{"compound": "Li2ZnGeS4", "space_group": "I-42m", "method": "DD-PBE0", "calculated electronic band gap [eV]": 3.8, "measured": "Li2ZnGeS4 (α, orthorhombic): band gap 4.07 eV"}
{"compound": "AuGeAs", "space_group": "R3m", "system": "on the lattice of AuSiAs", "method": "evGW0@r²SCAN", "calculated electronic band gap [eV]": 0.9}
{"compound": "Pb3Cl3I2Br", "space_group": "R3", "method": "LDA", "calculated electronic band gap [eV]": 2.3}
{"compound": "ScAs3Se6", "space_group": "R3m", "method": "TASK", "calculated electronic band gap [eV]": 1.1}
{"compound": "Ga2O3", "space_group": "Pbcn", "method": "DSH", "calculated electronic band gap [eV]": 5.5, "measured": "Ga2O3 (C2/m): band gap 4.7 eV (approximate value)"}
{"compound": "Na3MnH6", "space_group": "R-3", "method": "PBEsol+DMFT", "calculated electronic band gap [eV]": 0.8}
{"compound": "Mg2Hg2ZnS5", "space_group": "I-4m2", "method": "PBE0", "calculated electronic band gap [eV]": 2.8}
{"compound": "ScSi2NbO8", "space_group": "I-4m2", "method": "r²SCAN", "calculated electronic band gap [eV]": 3.3}